First-principles data

HSE06 ΔSCF on r2SCAN+rVV10 geometries gives a Ga atom (in CH4GaO; bonded to C and O, and to 2 O of the surface) of the adsorbed product of the step O-GaMe2* + H2O → O-GaMe(OH)* + CH4 (earlier: GaMe3 binds at O-H and loses Me as CH4) on amorphous InGaZnO4 with 6.9 OH per nm² (coverage 0.86 per nm²) (remark: not checked against measurements; one small patch, and a learned potential made the glass; the surface is metastable, as it has a lower form; the product may have lower forms) a ΔE$_B$(Ga 2p3/2) with Ga bonded to 3 C in gas-phase GaMe3 as zero of -0.61 eV.